With PET-MAD-S 1.6 (machine-learned potential), we obtain for Ti<sub>4</sub>SiN<sub>3</sub> (space group No. 194) a C44 of 167.8 GPa and a Poisson's ratio ν<sub>H</sub> in the Hill approximation of 0.236.
With PET-OMat-S (machine-learned potential), we obtain for HgZnSe2 (space group I-42d) a C44 of 28.13 GPa, a Poisson's ratio ν<sub>H</sub> in the Hill approximation of 0.318, an isotropic aggregate V<sub>P</sub> of 3.383 km/s, a transverse acoustic velocity v<sub>T</sub> in polycrystalline form of 1.748 km/s and a Debye characteristic temperature from elastic data of 194.4 K.
Calculations on ScAlTe<sub>3</sub> (space group No. 148) with SevenNet-l3i5 (machine-learned potential) yield a C44 of 18.45 GPa, an energy of mixing ΔE<sub>mix</sub> (reference states: Sc<sub>2</sub>Te<sub>3</sub> and Al<sub>2</sub>Te<sub>3</sub>, both in space group R-3) of 20.63 meV atom⁻¹, a Poisson's ratio ν<sub>H</sub> in the Hill approximation of 0.292, an isotropic aggregate V<sub>P</sub> of 3.309 km/s, a transverse acoustic velocity v<sub>T</sub> in polycrystalline form of 1.794 km/s and a Debye characteristic temperature from elastic data of 194.7 K.
Calculations on Rh<sub>2</sub>Co<sub>4</sub>Pt (space group No. 160) with PET-OMat-S (machine-learned potential) yield a C44 of 82.93 GPa, a Poisson's ratio ν<sub>H</sub> in the Hill approximation of 0.287, an isotropic aggregate V<sub>P</sub> of 5.379 km/s, a transverse acoustic velocity v<sub>T</sub> in polycrystalline form of 2.942 km/s and a Debye characteristic temperature from elastic data of 417.9 K.
Calculations on Mg<sub>3</sub>Zn<sub>2</sub>Sn (space group No. 123) with PET-MAD-S 1.6 (machine-learned potential) yield a C44 of 14.87 GPa, a Poisson's ratio ν<sub>H</sub> in the Hill approximation of 0.353, an isotropic aggregate V<sub>P</sub> of 3.851 km/s, a transverse acoustic velocity v<sub>T</sub> in polycrystalline form of 1.834 km/s and a Debye characteristic temperature from elastic data of 228.5 K.
With PET-OMat-S (machine-learned potential), we obtain for Sc<sub>5</sub>GeS<sub>4</sub> (space group No. 87) a C44 of 38.63 GPa, a Poisson's ratio ν<sub>H</sub> in the Hill approximation of 0.261, an isotropic aggregate V<sub>P</sub> of 6.582 km/s, a transverse acoustic velocity v<sub>T</sub> in polycrystalline form of 3.744 km/s and a Debye characteristic temperature from elastic data of 468.5 K.
Calculations on GeC (space group No. 136) with PET-OMat-S (machine-learned potential) yield a C44 of 120.2 GPa, a Poisson's ratio ν<sub>H</sub> in the Hill approximation of 0.186, a Vickers hardness predicted by an empirical model of 18.30 GPa, an isotropic aggregate V<sub>P</sub> of 7.566 km/s, a transverse acoustic velocity v<sub>T</sub> in polycrystalline form of 4.698 km/s and a Debye characteristic temperature from elastic data of 659.2 K.
With MACE-MPA-0 (machine-learned potential), we obtain for SrRuAgP (space group No. 129) a C44 of 7.11 GPa and a Poisson's ratio ν<sub>H</sub> in the Hill approximation of 0.335.